DFT results

Compound & Space group & Functional & Al-site bond length averaged over the 4 nearest neighbours [Å] \\
\hline
ordered AlP0.625As0.375 & Pm & PBE & 2.420 \\
Al6P4SbAs & Pm & PBEsol & 2.436 \\